First-principles data

initially clean Mo(110) with 7.2 Br atoms added per nm², recoil ejection of MoBr from the surface, outward-normal kick to the whole MoBr group incl. shared ligands, 10 Mo-Mo, 1 Mo-Br and 2 Br-Mo bonds to the surface, Mo 2.07 Å below the highest atom, 0.84 nm² cell, 0 K
functional: DFT-r2SCAN
⟨d(Mo-Mo)⟩ to the surface before the kick: 2.90 angstrom
Mo–Br bond length to the surface before the recoil: 2.84 angstrom
mean Br-Mo bond length between it and the substrate before the kick: 2.65 angstrom
intragroup Mo-Br bond length before the kick: 2.84 angstrom
net Bader (AIM) charge on the group in the pre-recoil state: -0.30 e
net Bader charge of the kicked molybdenum atom prior to recoil: 0.20 e